Formula; Space group; System; Functional; Remark; Result
Ge on Si's site near the interface of HfO2/SiO2 on Si(001); -; 1.2 Å into the amorphous SiO2 from interface 2, the first interface of SiO2 with HfO2, at a site bonded to 4 O; HSE06; "one site in one model; shallow levels aren't counted; includes a wider rearrangement of the stack"; "charge state of lowest formation energy with EF at the silicon valence band edge 0.00 e; q at EF = E_CBM of Si -2 e"
monoclinic ZrO2; P21/c; Ga on Zr's site next to Nb on Zr's site, charge +1, spin 1/2, about C1 symmetry, nucleus: Zr with 7 O at 2.04 to 2.27 Å, 2.27 Å from the atom with the most spin; HSE06; "a lower, rearranged state exists; the isotropic part lacks core polarization"; anisotropic component (A∥ − A_iso)/2 of the ⁹¹Zr hyperfine tensor 0.62 MHz
fluorinated wurtzite ZnO(101̄0) with 11.9 F per nm²; -; "Cl atom (in Cl3Zr; bonded to Zr) of reacted ZrCl4 (split into Cl3F2Zr (with F2 from the slab, on O and Zn) and Cl (on Zn)), coverage 0.75 × 10¹⁴ cm⁻²"; HSE06 ΔSCF on r²SCAN+rVV10 geometries; "not checked against measurements; the surface is metastable, as it has a lower form; other products may be lower"; Cl 2p3/2 XPS chemical shift referenced to the Cl atom bonded to Zr in the free ZrCl₄ molecule -0.73 eV
tetragonal polymorph of HfO₂ (P42/nmc) with 12.5% of its cation sites taken by Al and 6.25% by W; -; relaxed lattice parameters and positions (zero stress), one Hf₂₆Al₄W₂O₆₄ SQS, no configurational averaging; LDA; "not checked against measurements; the tetragonal cell is distorted, and is tetragonal only on average"; computed Eg (counting any defect levels) 2.84 eV
monoclinic hafnium oxide; -; nearest-neighbor Cuᵢ–C_O pair, charge 0, spin 1/2, on the O site with 4 Hf at a mean 2.20 Å, about C1 symmetry, nucleus: Hf with 6 O at 2.04 to 2.25 Å and 1 C at 2.33 Å, 2.33 Å from the atom with the most spin; HSE06; "hardly checked against measurements for such a metal; the isotropic part lacks core polarization"; "hafnium-177 hyperfine interaction tensor eigenvalue closest to zero 79.8 MHz; intermediate-magnitude principal value of the ¹⁷⁷Hf hyperfine tensor 80.5 MHz; ¹⁷⁷Hf A-tensor eigenvalue of largest magnitude 121 MHz"
a 5-atom Re cluster on monolayer WS2; -; unreacted with the surface; rev-vdW-DF2; the same calculation in r2SCAN+rVV10 missed its lab check; energy of the heaped or upright form relative to the flat-lying form -2.08 eV
MoSi₂ (molybdenum disilicide); I4/mmm, #139; vacancy-mediated Ir diffusion, Mo sublattice, paired with V_Mo, rich limits at the elemental references or the onset of spontaneous vacancy formation, other compounds not considered; optB86b-vdW on r²SCAN geometries; "the same calculation in r2SCAN missed its lab check; may not be converged with the cell's size; an upper bound; diffusion in real samples may be far faster"; "diffusion activation energy at the equilibrium vacancy concentration under Mo-rich conditions 9.13 eV; diffusion activation energy at the equilibrium vacancy concentration under Si-rich conditions 7.75 eV"
6-layer stack of BN in Ab Bc Ca Ab Ca Ab stacking; -; stacking sequence read from the bottom up, capital letters denote anions; r²SCAN+rVV10; -; "lattice parameter fixed to that of the isolated monolayer 2.498 Å; potential step (top vacuum minus bottom vacuum) 364.8 mV; out-of-plane 2D polarization (positive upward) 3.23 pC/m"
O vacancy with added 2 H near the interface of SiO2 on Si(001) (model 2); -; 0.2 Å into the a-SiO₂ from interface 1; HSE06; one site in one model; integrated spin density in charge state 0 0.00 μ_B
O-modified Cu(111) (4.6 O nm⁻² added to the bare surface); -; recoil ejection of CuO from the surface, kick along the outward normal to the group CuO as a whole with ligands that it shared with its neighbours, which has 9 Cu-Cu and 2 O-Cu bonds to the surface and whose Cu lies 1.10 Å below the highest atom, 0.66 nm² cell at 0 K; r²SCAN molecular dynamics; not checked against measurements; "est. post-escape outward K.E. of CuO (recoil energy 7.869 eV) 0.07 eV; est. post-escape outward K.E. of CuO (recoil energy 8.116 eV) 0.40 eV; est. post-escape outward K.E. of CuO (recoil energy 8.633 eV) 0.71 eV; est. post-escape outward K.E. of CuO (recoil energy 9.21 eV) 1.07 eV"
Si(100)-(2×1) surface with all dimers doubly occupied by Br (one per dimer atom); -; one impact of a neutral 25 eV Cl atom, normal incidence, impact parameter 0.93 Å to Br (2.1 Å above the top) and 0.70 Å to Si (at the top), slab at 0 K; r²SCAN molecular dynamics; one trajectory, not a mean; "largest depth attained by Cl along the inward normal from the uppermost host atom (negative above it) -0.64 Å; minimum projectile–Br distance along the trajectory 1.54 Å; minimum projectile–Si distance along the trajectory 1.95 Å; energy of the most energetic Si recoil in the target 1.17 eV; energy of the most energetic Br recoil in the target 10.20 eV"
gas-phase dissociation Hf(CF3)(NMe2)3⁺ (rearranged) → Hf(CF3)(NMe2)2⁺ (rearranged) + NMe2; -; -; ωB97M-V//ωB97X-D3(BJ); not checked against measurements; energy of dissociation at 0 K 2.42 eV
zinc-blende ZnS(110), with one H2S for each top Zn, a third of them split into SH and H; -; band of the S-H stretch of SH bonded to Hf and Zn (2 modes per cell) at the reacting site after the step S-H* + HfCl4 → S-HfCl3* + HCl, 1.2 nm² cell; r²SCAN+rVV10; the product may have lower forms; "position of the band's lowest-lying mode in the harmonic approximation 2668 cm-1; max. harmonic freq. in the band 2673 cm-1"
4H-silicon carbide; P6₃mc, #186; nearest-neighbor Fᵢ–C_Si pair, Si(h) site, total magnetization 1 μ_B (q = 0) and 0 μ_B (q = -1), metastable structure at q = -1; DD-r²SCAN; "one charge is never the lowest (negative U); the pair isn't bound at some charges; such values missed their lab check"; full width at half maximum of the emission band at 0 K for hole capture at charge -1 0.57 eV
alpha-cristobalite SiO₂ (101) surface carrying 4.9 × 10¹⁴ single silanols/cm²; -; "band of the symmetric Mo-Cl stretch of Cl bonded to Mo (mixed with the Mo-S stretch of SH bonded to Mo; one mode per cell) at the reacting site after the step O-MoCl4* + H2S → O-MoCl3(SH)* + HCl (earlier: MoCl5 binds at O-H and loses Cl as HCl), lateral cell size 1.6 nm²"; PBEsol; "such values missed their lab check in r2SCAN+rVV10; the product may have lower forms"; harmonic frequency ω 397 cm-1
AlN (aluminum nitride); -; nearest-neighbor Vac_N–Ge_Al pair, charge -1, spin 1/2, about Cs symmetry, nucleus: Al with 4 N at 1.89 to 1.90 Å, 3.27 Å from the atom with the most spin, mean of 2 alike; r²SCAN on HSE06 geometries; this charge is never the stable one; ∫(ρ↑ − ρ↓) dV over the atom's Voronoi cell 0.007 electrons
the reaction AlH3(N(CH3)3)* → AlH3* + N(CH3)3* on Al-terminated γ-TiAl(110) precovered with 8.8 CH3 per nm²; -; 1.37 nm² cell; harmonic transition-state theory on rev-vdW-DF2; "this method missed its lab check on clean surfaces' barriers; the surface itself rearranges; the layer rearranges into a lower form than its reference; it may split as it lands; counts from the reactant's rearranged layer; the search may have missed a lower arrangement of the layer; may include a further rebuilding of the surface; the layer is metastable; only an estimate, as no saddle converged; may be too fast, as any rise to the separated fragments isn't counted"; "log10(kf/s⁻¹) at 200 °C 7.8; log10(kf/s⁻¹) at 300 °C 9.0; log10(kf/s⁻¹) at 400 °C 9.8"
5-atom Fe nucleus on a substrate-free MoS₂ monolayer with one S vacancy for every 16 top S sites; -; without surface reaction; rev-vdW-DF2; "the same calculation in r2SCAN+rVV10 missed its lab check; the flat form isn't level"; energy of the heaped or upright form relative to the flat-lying form -1.18 eV
the gas-phase ion-pair formation e⁻ + W(O)Et4 → W(O)Et3⁺ + C2H5⁻ + e⁻; -; -; B2GP-PLYP-D3(BJ)//ωB97X-D3(BJ); not checked against measurements; reaction threshold energy from thermochemistry at 0 K 8.31 eV
a-InGaZnO (In:Ga:Zn = 3:2:1); -; "In atom (bonded to 6 O; to 5 O without the defect; 3.41 Å from the defect) at an O vacancy holding one H (charge -1; as H on metal; the missing O was bonded to 1 In and 2 Ga; nearest metals Ga at 1.8 Å, In at 2.4 Å, Ga at 2.8 Å, In at 3.4 Å and Ga at 3.5 Å)"; HSE06 on r²SCAN geometries; "such values missed their lab check, which had only other elements; a learned potential made the glass; it may ionize in a larger cell; metals trap two of the electrons, and in HSE06 such forms are almost never as stable as charge +1"; ¹¹⁵In quadrupole coupling C_Q (eQV_zz/h) -249 MHz
splitting of surface-bound RuCl₄ into adsorbed RuCl₃ and one chlorine adatom on the aluminum-terminated (100) face of RuAl precovered with 16.7 hydrogen atoms per square nanometer; -; simulation cell of 1.07 nm² in the surface plane; r²SCAN+rVV10//rev-vdW-DF2; "the same calculation in rev-vdW-DF2 missed its lab check on clean surfaces' barriers; the layer rearranges into a higher form than its reference, and a lower one may exist; any barrier to entering the layer is left out; may be bound too weakly, as this method favours another spin"; TS energy vs. gas-phase reactant -6.83 eV
GaN (gallium nitride); -; nearest-neighbor Cd_Ga–Cd_Ga pair, net magnetization 1 μB (q = -1), 0 μB (q = -2); HISS; "the pair isn't bound at some charges; from an extrapolated curve; such barriers missed their lab check, and real ones can be far lower"; classical activation energy for hole capture at charge -2, from the CC diagram 1.02 eV
Ge(110), with one H on each top Ge atom; -; "etch step (*Ge)(*GeH)GeF2 + F(g) → (*GeH)GeF3 + *Ge• (F• breaking the Ge-Ge back bond; once the site has reacted with 1 HF), 1.36 nm² cell"; r²SCAN+rVV10; "this method missed its lab check on barriers; no saddle was found; semilocal DFT tends to lower or remove radicals' barriers"; Ea from the initial state of the path 0.00 eV
loss of one H atom from adsorbed CH₃CCHCCH₃ to the surface, forming CH₃CCHCCH₂* and H*, on Al-terminated Ni₂Al₃(101̄1); -; -; RPBE//rev-vdW-DF2; not checked against measurements; reaction energy for separately adsorbed reactants and products 0.03 eV
(0001) face of ruthenium with 25% of its hcp hollows filled by oxygen in a 2×2 superstructure; -; "surface O atom (bonded to 2 Ru, and to Si of the adsorbate; 0.6 Å above the adsorbate-free surface's top heavy atom) beside reacted SiMeCl3 (split into CH3ClSi (on O and Ru) and 2 × Cl (on Ru)), coverage 0.99 × 10¹⁴ cm⁻²"; r²SCAN on r²SCAN+rVV10 geometries; other products may be lower; "initial-state Bader charge of O (no core hole) -1.31 e; final-state Bader charge of O, including the core-hole charge -0.87 e"
C diffusion along the coincidence interface of Rh(111) with TiN(001); -; 16:11 coincidence cell, rotation angle 4.3°, TiN strained by 2.4% and -0.8%; r2SCAN; "this method missed its lab check; an idealized interface"; energy of the segregated solute minus that at its most stable site in bulk Rh -0.66 eV
gaseous Te(NH2)(NHtBu); -; name: amido(tert-butylamido)tellurium; binary-encounter-Bethe (BEB) theory on G0W0 levels//ωB97X-D3(BJ); not checked against measurements; "ionization rate constant Kiz for Maxwellian electrons at Te = 2 eV 1.2e-15 m³/s; ionization rate constant Kiz for Maxwellian electrons at Te = 3 eV 7.1e-15 m³/s; ionization rate constant Kiz for Maxwellian electrons at Te = 5 eV 3.8e-14 m³/s; ionization rate constant Kiz for Maxwellian electrons at Te = 10 eV 1.8e-13 m³/s"
cubic yttrium oxide; -; nearest-neighbor F_O–Ca_Y pair, charge -1, spin 1/2, on the Y site with 6 O at a mean 2.28 Å, about C1 symmetry, nucleus: Ca with 5 O at 2.27 to 2.38 Å and 1 F at 2.30 Å, part of the defect, 4.24 Å from the atom with the most spin; HSE06; the isotropic part lacks core polarization; "⁴³Ca Fermi-contact hyperfine constant -1.88 MHz; anisotropic ⁴³Ca hyperfine constant b (A∥ = a + 2b) -0.09 MHz"
zinc-blende GaP; F-43m; P on Ga's site, charge +1, spin 1/2, about C3v symmetry, nucleus: Ga with 4 P at 2.36 to 2.37 Å, 9.86 Å from the atom with the most spin, mean of 3 alike; r²SCAN on HSE06 geometries; -; ∫(ρ↑ − ρ↓) dV over the atom's Voronoi cell 0.004 electrons
ordered Ga₀.₈₇₅Al₀.₁₂₅As; F4̄3m, #216; Rh_Al, chemically ordered alloy; r2SCAN; "the spin is unsure; a lower state may be missing"; "number of unpaired electrons in the +1 charge state 1; m_loc(Rh), q = +1, PAW-sphere projection 0.45 μ_B"
Ge DB backed by three Ge atoms near the Ge(001)/HfO₂ interface; -; 0.6 Å into the Ge from interface 1, the upper (001) face of Ge against HfO2, total charge 0, reaction: Ge-H → bare Ge + H in a nearby bond; HSE06; "one path at one site in one model; the bonds that change differ from those named; not checked against measurements"; reaction energy ΔEr (EFS − EIS) 1.21 eV
amorphous InZnO_x (In/Zn = 1/5); -; "O atom (bonded to 2 In and 2 Zn; 2.92 Å from the defect) at an O vacancy holding two H (charge +2; as one H on metal and a hydroxyl; the missing O was bonded to 4 Zn; nearest metals Zn at 1.7 Å, Zn at 2.0 Å, Zn at 2.2 Å, Zn at 2.6 Å and In at 3.1 Å)"; HSE06 on r²SCAN geometries; "such values missed their lab check; a learned potential made the glass; includes a lasting rearrangement of the glass"; oxygen-17 quadrupolar coupling C_Q 2.24 MHz